DFT results

YCu2F6 (C2/m, no. 12); r2SCAN+U; electric field gradient (EFG) Vzz at yttrium nuclei: -5.37 ×10²¹ V/m²; Y quadrupolar asymmetry parameter ηQ: 0.48; electric field gradient (EFG) Vzz at copper nuclei: -8.72 ×10²¹ V/m²; Cu quadrupolar asymmetry parameter ηQ: 0.73; abs(CQ) for Cu: 46.4 MHz; highest Cu NQR frequency: 25.2 MHz
Ti4Ir5Cu (P4/mmm, no. 123); r2SCAN; unscreened Drude plasma energy: 3.88 eV; minimum Drude plasma frequency over polarization directions: 1.05 eV; lowest-energy plasmon: 11.68 eV; solar absorptivity of the opaque material: 44 %; light transmittance τv of a 10 nm layer: 16 %; spectral width of the hyperbolic regime: 0.00 eV
RbLiThO3 (Cmcm, no. 63); r2SCAN shifted to the HSE06 gap; refractive index at 589 nm for light polarized along a: 1.87; refractive index for 589 nm light polarised parallel to the b-axis: 1.75; refractive index at 589 nm for light polarized along c: 1.81
AcURu2 (R-3m, no. 166); r2SCAN; total magnetic moment per atom: 0.2 μB/atom
Y2MgIn3 (Fmmm, no. 69); r2SCAN; absorption cross section per unit volume of a small sphere in water from 400 to 700 nm: 13 μm²/μm³; absorption cross section per unit volume of a small sphere in water from 700 to 1350 nm: 5.2 μm²/μm³
V3Ru (Cmcm); r2SCAN; B0: 240 GPa
Ca2Ga7Ge (P-4m2, no. 115); r2SCAN; reflectivity at 450 nm: 62 %; reflectivity at 550 nm: 59 %; reflectivity at 633 nm: 60 %; reflectivity at 650 nm: 60 %
RuI2Cl (Amm2, no. 38); r2SCAN+rVV10; number of electrons in occupied 4d states per Ru atom: 6.9; centre of gravity of the occupied Ru 4d states with respect to the Fermi energy: -2.42 eV; number of electrons in occupied 5p states per I atom: 5.0; centre of gravity of the occupied I 5p states with respect to the Fermi energy: -2.72 eV; number of electrons in occupied 3p states per Cl atom: 5.3; centre of gravity of the occupied Cl 3p states with respect to the Fermi energy: -4.01 eV